{"compound": "Li2RaPbSe4 (lithium radium lead selenide)", "space_group": "#121", "method": "DFT-r2SCAN", "remark": "doubtful", "static ε_r": 10.9}
{"compound": "MgCdZn3S5 (magnesium cadmium zinc sulfide)", "space_group": "#160", "system": "-1% biaxial strain in the (0001) plane", "method": "DFT-PBEsol", "static ε_r": 8.6}
{"compound": "Zn2AlGa3O8", "space_group": "R-3m", "method": "DFT-PBEsol", "static ε_r": 10.7}
{"compound": "BaV2PdO8 (barium vanadium palladium oxide)", "space_group": "#147", "system": "-2% biaxial strain in the (11-20) plane", "method": "DFT-r2SCAN", "static ε_r": 11.1}
{"compound": "ZrMo2O8", "space_group": "Pmn21", "system": "+2% uniaxial strain along [010], other dimensions held", "method": "DFT-PBEsol", "static ε_r": 12.2}
{"compound": "chalcopyrite AgAlS2", "system": "-2% uniaxial strain along [001]", "method": "DFT-PBEsol", "static ε_r": 8.3}
{"compound": "RbCd2BO3Cl2", "space_group": "#155", "method": "DFT-r2SCAN", "static ε_r": 5.7}
{"compound": "CsZnAs (cesium zinc arsenide)", "space_group": "#12", "system": "at 2 GPa", "method": "DFT-r2SCAN", "static ε_r": 10.0}